First-principles data

According to HSE, TaHfNa3Si3O12 [Cc, #9] has a net moment of 0.00 μB/atom.